At the r²SCAN level, SrCu4Ge2 in Cmmm shows an ε″ (interband, 3 eV) of 9.3 and an ε″ (interband, 5 eV) of 7.3.

At the r²SCAN level, YTi$_{2}$Si$_{4}$ (yttrium titanium silicide) in Immm, No. 71 shows an ε″ (interband, 0.5 eV) of 51, an ε″ (interband, 0.75 eV) of 42, an ε″ (interband, 1 eV) of 37, an ε″ (interband, 1.25 eV) of 36, an ε″ (interband, 1.5 eV) of 27 and an ε″ (interband, 2 eV) of 18.

According to r²SCAN, Mg$_{2}$GaGe (magnesium gallium germanide) in Amm2, No. 38 has an ε″ (interband, 0.5 eV) of 5.2, an ε″ (interband, 0.75 eV) of 5.7, an ε″ (interband, 1 eV) of 8.2, an ε″ (interband, 1.25 eV) of 11, an ε″ (interband, 1.5 eV) of 10 and an ε″ (interband, 2 eV) of 16.

According to r²SCAN, the Ca-Au-Sn compound Ca$_{3}$Au$_{2}$Sn in P4/mmm, No. 123 has an ε″ (interband, 3 eV) of 6.2 and an ε″ (interband, 5 eV) of 4.8.

According to r²SCAN, the Ti-Nb-Mo compound TiNb$_{6}$Mo$_{5}$ in Cmmm, No. 65 has an ε″ (interband, 0.5 eV) of 139, an ε″ (interband, 0.75 eV) of 81, an ε″ (interband, 1 eV) of 37, an ε″ (interband, 1.25 eV) of 27, an ε″ (interband, 1.5 eV) of 24 and an ε″ (interband, 2 eV) of 23.

At the r²SCAN level, Hf3GaCN in P-3m1 shows an ε″ (interband, 3 eV) of 11 and an ε″ (interband, 5 eV) of 7.4.

According to r²SCAN, the Ca-Ag-Sn compound Ca$_{5}$Ag$_{2}$Sn in I4/mcm, No. 140 has an ε″ (interband, 3 eV) of 5.3 and an ε″ (interband, 5 eV) of 4.0.

According to r²SCAN, the Ca-La-Au-In compound CaLaAuIn in F$\bar{4}$3m, No. 216 has an ε″ (interband, 3 eV) of 4.6 and an ε″ (interband, 5 eV) of 4.8.

According to r²SCAN, the Ta-Al compound TaAl$_{2}$ in Cmcm, No. 63 has an ε″ (interband, 0.5 eV) of 36, an ε″ (interband, 0.75 eV) of 32, an ε″ (interband, 1 eV) of 27, an ε″ (interband, 1.25 eV) of 21, an ε″ (interband, 1.5 eV) of 19 and an ε″ (interband, 2 eV) of 20.

According to r²SCAN, the Sc-Zn-Ga compound Sc$_{2}$ZnGa$_{5}$ in Pbam, No. 55 has an ε″ (interband, 3 eV) of 15 and an ε″ (interband, 5 eV) of 11.

According to r²SCAN, ordered LaGa$_{0.5}$Al$_{0.5}$ in Amm2, No. 38 has an ε″ (interband, 3 eV) of 7.3 and an ε″ (interband, 5 eV) of 9.7.

According to r²SCAN, La3YSn12 in P4/mmm has an ε″ (interband, 0.5 eV) of 84, an ε″ (interband, 0.75 eV) of 41, an ε″ (interband, 1 eV) of 46, an ε″ (interband, 1.25 eV) of 38, an ε″ (interband, 1.5 eV) of 29 and an ε″ (interband, 2 eV) of 23.